{"compound": "copper metavanadate", "space_group": "P-1", "system": "element: O", "method": "r²SCAN", "average O 1s screening shift [eV]": 0.90}